Computed values

CHOH on Ru(10-15) in the presence of preadsorbed EtCp (1.8 ligands/nm²), 1.69 nm² cell / rev-vdW-DF2 (remark: this method missed its lab check on clean surfaces; the clean surface's cell may differ in width) / E_ads − E_ads(clean surface), positive if weaker: -0.05 eV
(CH3)2NNH2 on Mo(110) at an initial Cp coverage of 2.3 nm⁻², 1.75 nm² cell / r2SCAN+rVV10//rev-vdW-DF2 (remark: the same calculation in rev-vdW-DF2 missed its lab check on clean surfaces; the clean surface's cell may differ in width) / E_ads − E_ads(clean surface), positive if weaker: 0.72 eV
Co(acac)2 adsorbed on Co/Si-terminated CoSi(100) precovered with 1.9 acac per nm², 1.56 nm² cell, acac: acetylacetonate / optB88-vdW//rev-vdW-DF2 (remark: the same calculation in rev-vdW-DF2 missed its lab check on clean surfaces; it binds differently on the clean surface) / E_ads − E_ads(clean surface), positive if weaker: 1.72 eV